crystal & symmetry & case & functional & remark & result \\
\hline
silicon oxycarbide (amorphous, 9 at% C, 0 at% H, model formula Si$_{42}$C$_{10}$O$_{64}$) & - & one HF molecule & transition-state theory on r2SCAN on r2SCAN+rVV10 geometries & not checked against measurements; the glass is a bond-switching model; may hold only below about 10^3 Pa; for the intact gas, which may also react with the glass; uncertain by an order of magnitude or more; a real film may be far more permeable; in some cells a lower path may be missing, or one of the path's saddles is unconfirmed, so the barrier may be too low & dilute-gas permeability at 25 °C (log10 of the value in mol/(m s Pa), median of 5 cells) -14.8 \\
polar orthorhombic (Pca21) ZrO2 with Y on 6.25% of the cation sites and compensating vacancies on 1.56% of the O sites & - & (111) film at -1% biaxial strain, one quasi-random Zr30Y2O63 cell, lowest unconstrained path found for polarization reversal in 32 formula units & DFT (LDA) & not checked against measurements & ΔE$_{sw}$ (switching barrier) 23.2 meV per formula unit \\
SiICH$_2$CHCH$_2$(a) → CH$_2$CHCH$_2$(a) + SiI(a), CoSi(100), Co/Si termination & - & - & RPBE//rev-vdW-DF2 & not checked against measurements & ΔE$_{rxn}$ (species adsorbed separately) 0.15 eV \\
hydroxylated m-ZrO$_2$(001) with 7.5 bridging OH groups per nm² & - & reaction O-H* + AlMe2Cl → O-AlMeCl* + CH4 (first ligand exchange), slab model with a 1.07 nm² lateral cell & r2SCAN+rVV10 & - & d_Al-O (new bond, final state) 1.78 Å \\
a-SiCN:H with 21 at.% H (modeled as Si$_{46}$N$_{32}$C$_{26}$H$_{28}$) & - & reaction Si-N + NH3 → Si-NH2 + H-N of one molecule with one Si-N bond, one 1.84 Å bond picked for low TS energy and forming Si–N–Si angles of 84° and 132°, with 1 N and 3 C on the attacked Si and 3 Si on the leaving N & transition-state theory on r2SCAN+rVV10 & not checked against measurements; the glass is a bond-switching model; this glass's gap and easiest reactions may be those of defects; may be several orders of magnitude too high; rough, as the saddle's unstable mode wasn't resolved; no tunnelling or back reaction & common logarithm of the rate constant in s⁻¹ at T = 25 °C, given a molecule neighboring the bond 8.1; log10 of the reaction rate per bond in s⁻¹ at 25 °C, in equilibrium with the gas at 1 bar 3.9 \\
[Bi(C$_2$H$_8$NO)(OH)(H$_2$O)$_5$]³⁺ dissolved in water & - & distorted pentagonal bipyramidal, singlet, ligand bound by 1 alcohol OH, protonated at amine N and coordinated alcohol O; ligand, in any protonation state: ethanolamine & ωB97M-V/SMD//B3LYP-D4 with no outer waters & - & q$_{IAO}$(Bi) 1.81 e; intrinsic atomic orbital charge on the ethanolamine ligand 1.02 e; mean IAO partial charge on the H₂O ligands 0.13 e; hydroxo ligand charge q(OH) from IAO population analysis -0.48 e; intrinsic atomic orbital (IAO) charge of the most positive hydrogen 0.434 e \\
TiSi$_2$ & Fddd, orthorhombic & Rh diffusion via vacancies, Ti-site substitutional–vacancy pair, vacancy also on the Ti site, a shortest and c longest axis & DFT-r2SCAN & this method missed its lab check; an upper bound & activation energy of diffusion at a fixed vacancy concentration 3.56 eV \\
HfZrO$_4$ & P2$_1$, monoclinic & Si replacing O (SiO), chemically ordered alloy, host site 2a with 2 Zr/1 Hf/1 O coordination, d$_{avg}$ = 2.21 Å & r2SCAN with HSE06 band edges & a charge may not be stable; the host's gap may be too narrow & (1+/2+) level relative to the valence band maximum 3.81 eV; (1+/2+) level's depth below the conduction band minimum 1.89 eV; (0/1+) level relative to the valence band maximum 3.91 eV; (0/1+) level's depth below the conduction band minimum 1.79 eV \\